SCAN run on hafnium titanium oxide (HfTi₃O₈) (space group P2) (remark: doubtful: it includes the strain energy of another functional's geometry) finished: formation energy = -3.51 eV/atom
LDA run on strontium lanthanum niobium oxide (Sr₂LaNbO₆) (space group Amm2) finished: formation energy = -3.21 eV/atom